{"formula": "the Σ67 (337)[1-10] symmetric tilt grain boundary in fcc Al", "xc": "r2SCAN + Landauer transport", "remark": "this method missed its lab check; a lower structure may exist", "specific resistance [fΩ m²]": 0.329, "mean electron reflection probability [%]": 32.0, "Landauer conductance per area [×10¹⁵ S/m²]": 0.9702}
{"formula": "the Σ97 (978)[11-2] symmetric tilt grain boundary in bcc W", "xc": "PBEsol + Landauer transport", "remark": "the same calculation in r2SCAN missed its lab check", "specific resistance [fΩ m²]": 1.30, "mean electron reflection probability [%]": 54.7, "Landauer conductance per area [×10¹⁵ S/m²]": 0.4212}
{"formula": "(43-74) twin-matrix interface in HCP ruthenium", "xc": "PBEsol + Landauer transport", "remark": "the same calculation in r2SCAN missed its lab check; a lower structure may exist", "specific resistance [fΩ m²]": 0.563, "mean electron reflection probability [%]": 47.0, "Landauer conductance per area [×10¹⁵ S/m²]": 0.8354}
{"formula": "asymmetrical tilt grain boundary Σ3 (22-1)/(001), rotation axis [1-10], in fcc Cu", "xc": "LAK + Landauer transport", "remark": "the same calculation in r2SCAN missed its lab check", "specific resistance [fΩ m²]": 0.128, "mean electron reflection probability (incident from the (22-1) grain) [%]": 13.9, "mean electron reflection probability (incident from the (001) grain) [%]": 11.2, "Landauer conductance per area [×10¹⁵ S/m²]": 0.9803}
{"formula": "Σ59 (553)[1-10] symmetric tilt grain boundary in fcc Ir", "xc": "PBEsol + spin-orbit coupling + Landauer transport", "remark": "the same calculation in r2SCAN missed its lab check", "specific resistance [fΩ m²]": 0.592, "mean electron reflection probability [%]": 52.3, "Landauer conductance per area [×10¹⁵ S/m²]": 0.8837}
{"formula": "the Σ33 (554)[1-10] symmetric tilt grain boundary in bcc Mo", "xc": "r2SCAN + Landauer transport", "remark": "this method missed its lab check; may not be converged", "specific resistance [fΩ m²]": 0.828, "mean electron reflection probability [%]": 50.0, "Landauer conductance per area [×10¹⁵ S/m²]": 0.6038}
{"formula": "Σ73 (830)[001] symmetric tilt grain boundary in fcc Rh", "xc": "r2SCAN + Landauer transport", "remark": "this method missed its lab check; may not be converged", "specific resistance [fΩ m²]": 0.496, "mean electron reflection probability [%]": 53.9, "Landauer conductance per area [×10¹⁵ S/m²]": 1.086}
{"formula": "Al-rich antiphase boundary on (1 1 1) with displacement vector 1/2[1 0 0] in fluorite PtAl2", "xc": "PBEsol + spin-orbit coupling + Landauer transport", "remark": "the same calculation in r2SCAN missed its lab check on pure metals' clean boundaries", "specific resistance [fΩ m²]": 0.706, "mean electron reflection probability [%]": 38.6, "Landauer conductance per area [×10¹⁵ S/m²]": 0.5471}